[rSCAN] CsMg2Cd2As3 [Pmmm] (remark: doubtful: it includes the strain energy of another functional's geometry): total-energy difference E − E_P4̄m2 = -0.90 meV per atom